First-principles data

1. wurtzite GaN in P6$_3$mc, hexagonal, complex formed by Ca incorporated on the Ga sublattice and the N vacancy, charge +1, spin 1/2, about Cs symmetry, nucleus: Ga with 4 N at 1.93 to 1.99 Å, 3.04 Å from the atom with the most spin, mean of 2 alike: PBEsol on HSE06 geometries (remark: rough, as it's sensitive to the k-mesh; the isotropic part lacks core polarization) isotropic hyperfine parameter a(⁶⁹Ga) 39.6 MHz, b(⁶⁹Ga) (axial hf term, A∥ = a + 2b) 1.81 MHz